First-principles data

CdF12MgSn2 (space group I4/mmm) was studied in GAM (remark: doubtful: the cell and its end members may not have kept one structure), where its ΔE_mix vs. P4/mmm MgSnF6 and P4/mmm CdSnF6 equals -12.56 meV/atom.